r2SCAN+U gives Cu2VO3(AsO4) [Cc] (temperature: 300) a r2SCAN+U BTE 4ph share of heat-carrying phonon scattering at room temperature of 37.7 % and a phonon mean free path at 50% cumulative lattice thermal conductivity at room temperature (BTE, r2SCAN+U) of 1.4 nm.
r2SCAN+U gives KMn3O6 [Cm] (temperature: 300) a r2SCAN+U BTE 4ph share of heat-carrying phonon scattering at room temperature of 8.2 % and a phonon mean free path at 50% cumulative lattice thermal conductivity at room temperature (BTE, r2SCAN+U) of 16.8 nm.
r2SCAN+U gives mullite-type Bi2Ga2Al2O9 a r2SCAN+U BTE 4ph share of heat-carrying phonon scattering at room temperature of 5.0 %.
r2SCAN+U predicts that Sc2TiO5 [Cmc21] has a r2SCAN+U BTE 4ph share of heat-carrying phonon scattering at room temperature of 7.6 %.
r2SCAN+U predicts that MgCoO2 [P4/mmm] (temperature: 300) has a r2SCAN+U BTE 4ph share of heat-carrying phonon scattering at room temperature of 7.5 %, a phonon mean free path at 50% cumulative lattice thermal conductivity at room temperature (BTE, r2SCAN+U) of 55.2 nm and a Δκ_lat/κ_lat on full isotopic enrichment of every element (r2SCAN+U, 300 K) of 3.3 %.
r2SCAN+U gives Ba2CuScO4 [P4/mmm] a r2SCAN+U BTE 4ph share of heat-carrying phonon scattering at room temperature of 12.6 %.
r2SCAN+U predicts that Mg5ZnO6 [C2/m] has a r2SCAN+U BTE 4ph share of heat-carrying phonon scattering at room temperature of 8.0 %.
r2SCAN+U predicts that Mg3NiO4 [I4/mmm] (temperature: 300, grain: 20) has a r2SCAN+U BTE 4ph share of heat-carrying phonon scattering at room temperature of 5.7 % and a phonon mean free path at 50% cumulative lattice thermal conductivity at room temperature (BTE, r2SCAN+U) of 213.9 nm.